Calculated properties

WAlO4 (C2/m); GGA-PBEsol; optical absorption threshold at 10 per micron: 3.169 eV; refractive index n (λ = 589 nm): 2.828; extinction coefficient at 589 nm: 0.022; refractive index n (λ = 193 nm): 1.666